Calculated properties

## zinc-blende aluminum antimonide, substitutional C on the Sb site, q = -1
DFT-PBEsol results
C–Al distance to the 4 nearest Al neighbors: 2.05 Å
spring constant along the C–Al axis for each of the 4 nearest Al atoms: 5.9 eV/Å²